Simulation summary

Within r2SCAN, the (110) surface of TiCo2Si (Fm-3m) (6.0 Å film) is found to have a magnetic moment per atom of 0.3 μB per atom.
Fe4Co3 (I4/mmm) was studied in PBEsol, where its magnetic moment per atom equals 2.2 μB per atom.
Co<sub>2</sub>PtCu<sub>4</sub> (P1, triclinic) was studied in PBEsol, where its magnetic moment per atom equals 0.5 μB per atom.
The (110) surface of RhCo2Ni (P4mm) (7.2 Å film) was studied in PBEsol, where its magnetic moment per atom equals 1.2 μB per atom.
Within r2SCAN, CuRhCo12Pd2 (Imm2) is found to have a magnetic moment per atom of 1.5 μB per atom.
a Mn<sub>4</sub>GaAl<sub>5</sub>(010) slab (C2/m, monoclinic) (7.9 Å slab) was studied in PBEsol, where its magnetic moment per atom equals 1.0 μB per atom.
Within PBEsol, a M-GdNbO<sub>4</sub>(110) slab (9.6 Å slab) is found to have a magnetic moment per atom of 1.2 μB per atom.
Within HSE06, a Mn<sub>3</sub>Ga<sub>4</sub>(0001) slab (R-3m, rhombohedral) (6.5 Å slab) is found to have a magnetic moment per atom of 1.6 μB per atom.